Calculated properties

crystal; symmetry; case; functional; remark; calculated maximum gap around the Fermi energy [eV]; calculated highest occupied to lowest unoccupied eigenvalue gap [eV]; experiment
S2SeTeZn4; I-4; -; HISS; -; 2.916; 2.916; -
LiAlP2S6; -; sheet; sX-LDA; -; 3.464; 3.464; -
ordered Sn0.125Si0.875C; R3m; -; DFT-PBEsol; -; 0.605; 0.605; -
GaPSe4; P-42c; -; TM; -; 1.571; 1.571; -
tin zinc oxide (SnZnO2); Pm; -; HISS; -; 2.261; 2.261; -
rubidium potassium silver phosphide (Rb3KAg2P2); Pm; Hg incorporated on the Ag sublattice, 1 out of 8; DFT-HSE06; -; 1.517; 0.000; -
Ba2GeSe4; P21/m; -; DFT-r2SCAN; -; 1.887; 1.887; -
nickel germanate (Ni2GeO4); I41/amd; -; mBJ; -; 3.429; 3.429; -
CdNa2Se4Si; I-4; -; DFT-HSE06; -; 2.966; 2.966; -
SSeTe2W2; P3m1; -; DFT-HSE06; -; 0.484; 0.484; -
Hf2S3Se5Zr2; Pm; Ta incorporated on the Zr sublattice (next to 1 S and 5 Se), 1 out of 4; HSE06+D3(BJ); -; 0.566; 0.000; -
niobium(V) oxide (Nb2O5); C2/m; Co incorporated on the Nb sublattice, doped with 25% cobalt; vdW-DF-cx; doubtful: the cells may be in different spin or electronic states, so their differences needn't come from the stated change; 0.923; 0.000; undoped Nb2O5 (phase not stated): band gap = 3.4 eV (approximate)